DFT results

r2SCAN gives tetragonal ScFe2B2 [I4/mmm] a states at the Fermi level per eV per atom of its element (Sc 3d) of 0.37, a states at the Fermi level per eV per atom of its element (Fe 3d) of 0.41 and a states at the Fermi level per eV per atom of its element (B 2p) of 0.23. r2SCAN gives monoclinic Sc3Pd2Ge4 [C2/m] an elastic constant (C44) of 48.0 GPa, an elastic constant (C55) of 50.1 GPa, an elastic constant (C66) of 74.6 GPa, an elastic constant (C15) of -7.3 GPa, an elastic constant (C25) of -0.8 GPa and an elastic constant (C35) of -27.6 GPa. r2SCAN gives tetragonal PuIn [P4/mmm] a colour CIELAB (L*) of 81, a colour CIELAB (a*) of 0.00, a colour CIELAB (b*) of 2 and a colour CIELAB (C*) of 2. r2SCAN gives orthorhombic HfZr2NiCu2In3 [Amm2] a field gradient Vzz (Hf) of -15.4 ×10²¹ V/m², a field gradient's asymmetry (Hf) of 0.20, a quadrupole coupling size (Hf) of 1254 MHz, a highest NQR line (Hf) of 268 MHz, a field gradient Vzz (Zr) of -6.11 ×10²¹ V/m² and a field gradient's asymmetry (Zr) of 0.44. r2SCAN predicts that tetragonal CuMgZn2S4 [I-42m] has an absorption of a small sphere in water (400 to 700 nm) of 3.4 μm²/μm³ and an absorption of a small sphere in water (700 to 1350 nm) of 12 μm²/μm³. r2SCAN+U gives monoclinic LiUBr5 [C2/c] an electron density of states mass of 18 m_e, an effective density of conduction states at 300 K of 2e+21 per cm³, a distance to the next conduction band of its spin of 0.00 eV, a distance to the conduction bottom of the other spin of 1.03 eV, a hole mass of 5.8 m_e and a hole density of states mass of 4.0 m_e. r2SCAN gives orthorhombic Zr6Sb2As [Amm2] a colour CIELAB (L*) of 80, a colour CIELAB (a*) of 0.00, a colour CIELAB (b*) of 16 and a colour CIELAB (C*) of 16. r2SCAN gives Ca3Ru4Si4 [I-43m] a field gradient Vzz (Ca) of -6.26 ×10²¹ V/m², a field gradient's asymmetry (Ca) of 0.00, a quadrupole coupling size (Ca) of 6.18 MHz, a highest NQR line (Ca) of 1.32 MHz, a field gradient Vzz (Ru) of -5.34 ×10²¹ V/m² and a field gradient's asymmetry (Ru) of 0.00.